Computed values

| Formula | Space group | System | Functional | Remark | Result |
|---|---|---|---|---|---|
| monoclinic Sr2AuIn3 | Cm, no. 8 | neutral missing Au atom, 24-atom cell | HSEsol | - | electronic density of states near the Fermi level (within about 0.4 eV) 0.391 states/eV per atom |
| SnGeO3 | P21/c | Sb substituting for Ge, 1 in 8 | rev-vdW-DF2 | doubtful | total spin magnetic moment of the cell 0.287 μ_B; highest spin magnetic moment among all atomic sites 0.044 μ_B |
| monoclinic InAl3P2Sb2 | C2, no. 5 | - | r2SCAN | - | formation energy per atom -0.42 eV/atom |
| tetragonal La2Zr2O5Te2 | I4/mmm, no. 139 | neutral La antisite on the Zr site, 33-atom cell, from the pure elements | r2SCAN | - | ΔEf 0.68 eV |